| formula | symmetry | method | average Ca-site bond length (6 nearest neighbors) [Å] |
|---|---|---|---|
| CaTaNbO6 | Cm, no. 8 | r2SCAN | 2.386 |